First-principles data

Nb6Mo2C7 [P4332]; DFT (r2SCAN); width of the hyperbolic energy window: 0.00 eV; CIE 1976 a,b chroma: 6; CIE L*: 80; a* (redness/greenness): 2; CIELAB b*: 5; lowest principal plasma energy: 3.33 eV
ordered Mg0.8Zn0.2PtGe [I-4]; DFT (r2SCAN); formation enthalpy: -0.6 eV atom⁻¹
BiIn3O6 [R3]; DFT (r2SCAN); net spin moment: 0.0 μB per atom
lutetium borate (LuBO3) [C2/m]; DFT (r2SCAN) (remark: without LO-TO splitting); highest optical phonon frequency at Γ: 1241 cm⁻¹
Lu3Ni3Pb2 [Cmcm]; r2SCAN+rVV10; crystal density: 11.65 g/cc; atomisation energy per atom: 4.80 eV atom⁻¹; DOS at the Fermi level: 0.565 per eV per atom
YAu3 [Pmmn]; DFT (r2SCAN); average volume per atom: 20 Å^3/atom
YSb2Te [P4/nmm]; r2SCAN+rVV10, from the optical spectrum; plasma frequency of the conduction electrons: 5.86 eV
SrCdGe2O6 [C2/m]; DFT (r2SCAN); formation enthalpy: -2.0 eV atom⁻¹